{"formula": "Al2Ca3Se6", "sg": "R3", "xc": "DFT-r2SCAN", "electron band mass [m0]": 0.32}
{"formula": "AgPt2Sc", "sg": "P4/mmm", "xc": "DFT-HSE06", "remark": "doubtful", "DOS within ~0.2 eV of EF [states/eV per atom]": 0.292, "average band velocity magnitude at EF [10⁵ m/s]": 5.649}
{"formula": "CaAg5Mg", "sg": "I-4m2", "xc": "DFT-HSE06", "heat of formation [eV per atom]": -0.20}
{"formula": "AuK5I4", "sg": "I4/mmm", "xc": "PET-MAD-S 1.6+D3(BJ) (machine-learned potential)", "V/N [Å³/atom]": 41.5}
{"formula": "ScGe2SbSe2S3", "sg": "Cm", "xc": "DFT-PBEsol", "harmonic mean of the directional hole effective masses [m0]": 0.174, "ω_max(Γ) of the simulation cell [cm^-1]": 282.1}
{"formula": "SiC", "sg": "Cmmm", "case": "at 3 GPa", "xc": "rev-vdW-DF2", "lowest optical-branch frequency at the BZ center (negative for an imaginary mode) [cm^-1]": 238.1}
{"formula": "Pb2Fe", "sg": "I4/mcm", "xc": "DFT-PBEsol", "remark": "without LO-TO splitting", "ω_max(Γ) [cm^-1]": 165}
{"formula": "Li2In", "sg": "I4/mmm", "xc": "OFR2", "DOS within ~0.2 eV of EF [states/eV per atom]": 0.252, "average band velocity magnitude at EF [10⁵ m/s]": 10.16}
{"formula": "PtRh2", "sg": "Immm", "xc": "r2SCAN+D3(BJ)-ATM", "V/N [Å³/atom]": 14.2}
{"formula": "Ga7P3As2Sb2", "sg": "R3m", "case": "strained +2.4% in shear between [11-20] and [0001]", "xc": "DFT-r2SCAN", "lowest optical-branch frequency at the BZ center (negative for an imaginary mode) [cm^-1]": 33.25}
{"formula": "ordered Ba0.5Sr0.5LaF5", "sg": "C2", "xc": "DFT-PBEsol", "ω_max(Γ) of the simulation cell [cm^-1]": 421.5}
{"formula": "PbAuNaSe2", "sg": "P2/c", "xc": "DFT-PBEsol", "harmonic mean of the directional hole effective masses [m0]": 0.461, "GH [GPa]": 11.65, "polycrystalline Young's modulus (Hill) [GPa]": 30.86, "Voigt-Reuss-Hill Poisson ratio ν_VRH": 0.325, "polycrystalline longitudinal elastic wave velocity vl [km/s]": 2.484}